Calculated properties

Zr3Pt4Sb4 in Pc
functional: HSE06
computed Eg: 1.19 eV

VAu2N in Pm
functional: r2SCAN
site magnetic moment (max.): 0.66 Bohr magnetons
spontaneous magnetization: 0.00 T
modulus of the electron spin polarization P(EF): 0.00 %
E(lowest non-FM order) − E(FM): -19 meV per magnetic atom

TiMoMnAl in F-43m
functional: r2SCAN
magnetic moment: 0.55 Bohr magnetons per atom

MoBr2F in C2/c
functional: r²SCAN+U+rVV10
shear elastic modulus: 19 GPa
tensile modulus: 48 GPa

Ca3SnO4 in P21/m
functional: r2SCAN
ΔEf: -2.67 eV atom⁻¹

AgMo(PO4)F2 in P2_1/m
functional: r²SCAN+rVV10
computed Eg: 0.87 eV

alpha″-Fe8N
functional: r2SCAN
ΔEf: -0.06 eV atom⁻¹
lab value: Fe8N (phase not stated): formation enthalpy -11.286 kJ/mol (298 K)

Ti5Si(02-21) slab in R32
functional: r2SCAN
specific surface energy: 2.13 J m⁻²

Co2Be in I4/mcm
functional: r2SCAN
atomic volume: 9.4 Å^3/atom

NiPd2O5 in P2_1/c
functional: r²SCAN+U
computed Eg: 0.26 eV

FeRu2B(21-30) slab in P6_3/mmc
functional: r2SCAN
specific surface energy: 2.81 J m⁻²

LiV3Mo6N12 in P2_1/c
functional: PBEsol
magnetic moment: 0.08 Bohr magnetons per atom

ordered MnGaAlTe3.5Se0.5 in Pm
functional: r²SCAN+rVV10
crystal density: 4.97 g cm⁻³
energy relative to the most stable decomposition products: 39 meV/atom
cohesion energy: 3.42 eV atom⁻¹

ZrAuTl in P4/nmm
functional: the relaxation of a second structure type (r²SCAN)
change in DFT band gap on transformation to the ZrBeSi-type structure: 0.00 eV
volume change on transformation to the ZrBeSi-type structure: -4.4 %

CrH2(301) slab in I4/mmm
functional: r2SCAN
work function: 4.07 eV

Ni3RhSi4 in Pm
functional: r2SCAN
magnetic moment: 0.00 Bohr magnetons per atom

Ag2Ge2RuS5 in P2_1
functional: r²SCAN+rVV10
crystal density: 5.28 g cm⁻³
energy relative to the most stable decomposition products: 88 meV/atom
cohesion energy: 3.97 eV atom⁻¹
N(EF): 0.11 per eV per atom

Zn3In4Te9(100) slab in C2
functional: r²SCAN+rVV10
specific surface energy: 0.49 J m⁻²

Ag2ZnSb in Pnma
functional: r²SCAN+rVV10
crystal density: 8.73 g cm⁻³
energy relative to the most stable decomposition products: 110 meV/atom
cohesion energy: 2.63 eV atom⁻¹
N(EF): 0.25 per eV per atom

allabogdanite (Fe2P) in Pnma, (112) surface
functional: r2SCAN
work function: 4.55 eV

Cr3Al2Ge in P-3m1, j: 0.55, double counting: fixed, bands: r2scan, kelvin: 600
functional: r²SCAN+DMFT at 600 K with J = 0.55 eV and a fixed double counting
magnetic-ion contribution to the states at the poorer edge of the DMFT gap (0 if there is no gap or a wide band sets it): 0.00 %

PdTiS2 in R3m
functional: r²SCAN+rVV10
computed Eg: 0.00 eV

K2Sr2RuNb3O12 in Cmmm, double counting: following, bands: r2scan, kelvin: 600
functional: r²SCAN+DMFT at 600 K
magnetic-ion contribution to the states at the poorer edge of the DMFT gap (0 if there is no gap or a wide band sets it): 0.00 %

Mn8Si in Fmm2
functional: r2SCAN
crystal density: 6.39 g cm⁻³
energy relative to the most stable decomposition products: 52 meV/atom
cohesion energy: 3.46 eV atom⁻¹
N(EF): 0.65 per eV per atom